## TaV3Ga2C2 [P3m1]
DFT-r2SCAN results
ρph(300 K) in the ab plane: 20.89 μΩ-cm
e-ph resistivity at 300 K (I ∥ c): 62.71 μΩ-cm
λe-ph: 0.382
electron mean free path at 300 K: 5.071 nm

## Ti₃Cu₄Si₂ [P6̄2m], cell parameters taken from Ti₃Cu₄Ge₂
DFT-PBEsol results
remark: doubtful
ρph(300 K) in the ab plane: 84.09 μΩ-cm
e-ph resistivity at 300 K (I ∥ c): 72.33 μΩ-cm
λe-ph: 0.260
electron mean free path at 300 K: 3.651 nm

## Y₃TiRu₄ [P4/mmm]
DFT-r2SCAN results
ρph(300 K) in the ab plane: 7.425 μΩ-cm
e-ph resistivity at 300 K (I ∥ c): 12.17 μΩ-cm
λe-ph: 0.245
electron mean free path at 300 K: 13.24 nm

## W2NbSb [P42/mmc], on the lattice of Ta2NbSb
DFT-PBEsol results
ρph(300 K) in the ab plane: 27.94 μΩ-cm
e-ph resistivity at 300 K (I ∥ c): 28.77 μΩ-cm
λe-ph: 0.657
electron mean free path at 300 K: 3.884 nm